Simulation summary

beta-Si3N4 (P63/m), Ti on Si's site next to interstitial H, charge 0, spin 1/2, about Cs symmetry, nucleus: Si with 4 N at 1.73 to 1.74 Å, 4.64 Å from the atom with the most spin; HSE; net spin on the atom (in its Voronoi cell) 0.001 electrons; net p spin on the atom (in its PAW sphere) 0.001 electrons
wurtzite ZnO, (0001) film at -1% biaxial strain; r2SCAN+rVV10; mean Born effective charge of Zn (perpendicular to c) 2.07 e; mean Born effective charge of Zn (along c) 2.15 e; mean Born effective charge of O (perpendicular to c) -2.07 e; mean Born effective charge of O (along c) -2.15 e
gas-phase protolysis TiCpCl3 + CH3OH → Ti(CH3O)CpCl2 + HCl; transition-state theory with Eckart tunneling on PBE0-D3(BJ)//ωB97X-D3(BJ) (remark: the same calculation in ωB97M-V missed its lab check on rates); log10 of the rate constant in cm³ molecule⁻¹ s⁻¹ (100 °C, high-pressure limit) -20.0; log10 of the rate constant in cm³ molecule⁻¹ s⁻¹ (200 °C, high-pressure limit) -19.1; log10 of the rate constant in cm³ molecule⁻¹ s⁻¹ (300 °C, high-pressure limit) -18.4; log10 of the rate constant in cm³ molecule⁻¹ s⁻¹ (400 °C, high-pressure limit) -18.0
reaction Al(Me-amd)* → Al* + Me-amd* on Ru(10-15), Me-amd: N,N'-dimethylacetamidinate; harmonic transition-state theory on rev-vdW-DF2 (remark: this method missed its lab check on barriers); log10 of the forward rate constant in s⁻¹ (200 °C) 9.9; log10 of the forward rate constant in s⁻¹ (300 °C) 10.5; log10 of the forward rate constant in s⁻¹ (400 °C) 10.9; log10 of the backward rate constant in s⁻¹ (300 °C, per site at unit coverages) 7.6